DFT results

We ran ωB97M-V/SMD//B3LYP-D4 with no outer waters on [Zn(NH3)3(OH)]⁺(aq) (tetrahedral coordination, spin singlet) and found that its IAO partial charge of Zn is 1.52 e, its average net charge per ammonia ligand from IAO population analysis is 0.11 e, its net charge of the coordinated OH group in the intrinsic atomic orbital basis is -0.85 e and its partial charge on the most positive H atom from intrinsic atomic orbital analysis is 0.371 e. We ran ωB97M-V/SMD//B3LYP-D4 with no outer waters on aqueous [Zn(CH4N2S)(H2O)5]²⁺ (octahedral, singlet, ligand bound by 1 S; ligand, in any protonation state: thiourea) and found that its IAO partial charge of Zn is 1.52 e, its intrinsic atomic orbital charge on the thiourea ligand is 0.13 e, its mean IAO charge of the aqua ligands is 0.07 e and its partial charge on the most positive H atom from intrinsic atomic orbital analysis is 0.438 e. When the water-solvated [Zn(SO3)(H2O)5] complex (octahedral, singlet, ligand bound by 1 O; ligand, in any protonation state: sulfite) is calculated with ωB97M-V/SMD//B3LYP-D4 with no outer waters, the IAO partial charge of Zn is 1.54 e, the IAO charge on the SO3 ligand is -1.59 e, the mean IAO charge of the aqua ligands is 0.01 e and the partial charge on the most positive H atom from intrinsic atomic orbital analysis is 0.432 e. When the water-solvated [Zn(HPO4)(H2O)5] complex (octahedral, singlet, ligand bound by 1 phosphoryl O, protonated at phosphoryl O; ligand, in any protonation state: phosphate) is calculated with ωB97M-V/SMD//B3LYP-D4 with no outer waters, the IAO partial charge of Zn is 1.56 e, the IAO charge on the HPO4 ligand is -1.69 e, the mean IAO charge of the aqua ligands is 0.02 e and the partial charge on the most positive H atom from intrinsic atomic orbital analysis is 0.432 e. We ran ωB97M-V/SMD//B3LYP-D4 with no outer waters on [Zn(C5H7O2)(H2O)4]⁺(aq) (octahedral, singlet, ligand bound by 2 carbonyl O; ligand, in any protonation state: acetylacetonate) and found that its IAO partial charge of Zn is 1.56 e, its intrinsic atomic orbital charge on the acetylacetonate ligand is -0.81 e, its mean IAO charge of the aqua ligands is 0.06 e and its partial charge on the most positive H atom from intrinsic atomic orbital analysis is 0.433 e.